Simulation summary

At the hybrid DFT (HSE06) level, Fr$_3$CsPt$_2$H$_4$ (space group Amm2, no. 38) shows a lowest optical phonon at the zone centre (negative if imaginary) of 20.61 cm⁻¹.
According to Tersoff (force field), ordered Si$_{0.5}$Ge$_{0.5}$ (space group R-3m, no. 166) has a lowest optical phonon at the zone centre (negative if imaginary) of 84.60 cm⁻¹.
According to hybrid DFT (HSE06), ordered Ba$_{0.5}$Ca$_{0.5}$Se (space group P6$_3$/mmc, no. 194) has a lowest optical phonon at the zone centre (negative if imaginary) of 51.85 cm⁻¹.
According to vdW-DF2, AuCd-type MoIr ((001) plane strained biaxially by -1%) has a lowest optical phonon at the zone centre (negative if imaginary) of 94.59 cm⁻¹.
At the hybrid DFT (HSE06) level, Cu$_2$AlBS$_4$ (space group I-4, no. 82) ((001) plane strained biaxially by +1.6%) shows a lowest optical phonon at the zone centre (negative if imaginary) of 81.27 cm⁻¹.
At the DFT (PBEsol) level, ZrIn2Ga (space group I4/mmm) shows a lowest optical phonon at the zone centre (negative if imaginary) of 88.38 cm⁻¹, a resistivity from phonons at 300 K (in the basal plane) of 11.12 μΩ cm, a resistivity from phonons at 300 K (along c) of 11.83 μΩ cm, an electron-phonon coupling constant λ of 0.205 and an electrons' mean free path at 300 K of 16.00 nm.
According to B3LYP, Sr$_4$SiGeO$_8$ (space group F222, no. 22) has a lowest optical phonon at the zone centre (negative if imaginary) of 74.79 cm⁻¹.
According to HISS, Ba2SeH2 (space group I4/mmm) (+1% biaxial strain in the (100) plane) has a lowest optical phonon at the zone centre (negative if imaginary) of 71.35 cm⁻¹.
At the DFT (PBEsol) level, SnSi4Ge2C (space group Pm) (+2% biaxial strain in the (001) plane, other dimensions held) shows a lowest optical phonon at the zone centre (negative if imaginary) of 58.26 cm⁻¹.
According to hybrid DFT (HSE06), AgCuSb (space group F-43m) (-4.5% biaxial strain in the (001) plane) has a lowest optical phonon at the zone centre (negative if imaginary) of 65.13 cm⁻¹.
According to SG4, TaNb$_2$W$_2$Mo (space group Cmmm, no. 65) has a lowest optical phonon at the zone centre (negative if imaginary) of 63.60 cm⁻¹.
According to hybrid DFT (HSE06), Mg2AuSn (space group P4/mmm) has a lowest optical phonon at the zone centre (negative if imaginary) of 56.71 cm⁻¹.